DFT results

r²SCAN+SOC gives MgPt2Al in P4/mmm a density of electronic states g(E) within roughly 0.4 eV on either side of the Fermi level of 0.267 states/eV per atom.

hybrid DFT (HSE06) gives a neutral Ag vacancy (site 2 of 5) in Ag12InSn3 in P4/mmm (32-atom cell) a density of electronic states g(E) within roughly 0.4 eV on either side of the Fermi level of 0.297 states/eV per atom.

DFT (r2SCAN) gives Sr₃Zn₂Sn₄ in C2/m, No. 12 a density of electronic states g(E) within roughly 0.4 eV on either side of the Fermi level of 0.234 states/eV per atom.

DFT (r2SCAN) gives Re_Co in fcc Co (1 in 27) a density of electronic states g(E) within roughly 0.4 eV on either side of the Fermi level of 0.839 states/eV per atom, a spin polarization near EF of -51.70 %, a net spin magnetization integrated over the cell of 45.96 μB and a largest local magnetic moment (spin contribution) of 1.895 μB.

HSEsol gives neutral Ti_Te in Ti₄BTe₂ in I4/m, No. 87 (28-atom cell) a density of electronic states g(E) within roughly 0.4 eV on either side of the Fermi level of 0.595 states/eV per atom.

DFT-PBEsol predicts that Pd substituting for Pt in RhPt3 in Pm-3m (8.33% Pd) has a density of electronic states g(E) within roughly 0.4 eV on either side of the Fermi level of 1.602 states/eV per atom.

r²SCAN+D3(BJ) gives neutral Fᵢ in BiIn₂Sb₃Te₉ in P1, No. 1 (30-atom cell) a density of electronic states g(E) within roughly 0.4 eV on either side of the Fermi level of 0.243 states/eV per atom.

WC predicts that Hf substituting for Nb (site 1 of 5) in Nb5V3C3N5 in P3m1 (20% Hf) has a density of electronic states g(E) within roughly 0.4 eV on either side of the Fermi level of 0.578 states/eV per atom.

r²SCAN+SOC gives neutral V_Sc in ScPdAg in Cmcm, No. 63 (36-atom cell) a density of electronic states g(E) within roughly 0.4 eV on either side of the Fermi level of 0.456 states/eV per atom.

GAM gives Zr_Y in YRh₂PtB in P2/m, No. 10 (1 in 6) a density of electronic states g(E) within roughly 0.4 eV on either side of the Fermi level of 0.343 states/eV per atom.

DFT (r2SCAN) predicts that neutral Sc_Ir (site 3 of 3) in Sc₆Ir₅Pt in Cmmm, No. 65 (36-atom cell) has a density of electronic states g(E) within roughly 0.4 eV on either side of the Fermi level of 0.446 states/eV per atom.

r²SCAN-L predicts that a neutral Ti vacancy in Ti2TaNbC4 in I4/mmm (32-atom cell) has a density of electronic states g(E) within roughly 0.4 eV on either side of the Fermi level of 0.277 states/eV per atom.